Simulation summary

r²SCAN molecular dynamics run on Ru(10-10) without adsorbates, recoil ejection of Ru from the surface, one recoil event of 8.388 eV, momentum normal to the surface and toward the vacuum, outermost Ru held to the surface by 8 Ru–Ru bonds, 0.92 nm² cell at 0 K finished: kinetic energy of Ru along the surface normal at t = 150.46 fs = 0.77 eV, kinetic energy of Ru along the surface normal at t = 198.46 fs = 0.56 eV